DFT results

Calculations on polar orthorhombic (Pca21) Hf$_{0.5}$Zr$_{0.5}$O$_2$ with N on 3.12% of the anion sites and compensating vacancies on 1.56% of the O sites (clamped to the polar phase's (001) plane at 0% biaxial strain, in its own lowest orientation, one quasi-random Hf16Zr16O61N2 cell) with r²SCAN+rVV10 yield an effective coordination number (ECN) of Hf of 6.7, an average bond length l$_{av}$ of Hf of 2.134 Å, an effective coordination number (ECN) of Zr of 6.6, an average bond length l$_{av}$ of Zr of 2.144 Å, an effective coordination number (ECN) of O of 3.4 and an average bond length l$_{av}$ of O of 2.138 Å. Calculations on antipolar orthorhombic Pbca Hf$_{0.5}$Zr$_{0.5}$O$_2$ with 3.12% uncompensated O vacancies on the O sites (clamped to the polar phase's (001) plane at -2% biaxial strain, in its own lowest orientation, one quasi-random Hf16Zr16O62 cell) with r²SCAN+rVV10 yield an effective coordination number (ECN) of Hf of 6.8, an average bond length l$_{av}$ of Hf of 2.135 Å, an effective coordination number (ECN) of Zr of 6.4, an average bond length l$_{av}$ of Zr of 2.144 Å, an effective coordination number (ECN) of O of 3.4 and an average bond length l$_{av}$ of O of 2.137 Å. With r²SCAN+rVV10, we obtain for N,H-codoped monoclinic HfO$_2$ (P21/c) with N on 3.12% and H on 3.12% of anion sites (stress-free, Hf32O60N2H2 cell) an effective coordination number (ECN) of Hf of 6.7, an average bond length l$_{av}$ of Hf of 2.126 Å, an effective coordination number (ECN) of O of 3.4, an average bond length l$_{av}$ of O of 2.126 Å, an effective coordination number (ECN) of N of 4.0 and an average bond length l$_{av}$ of N of 2.133 Å.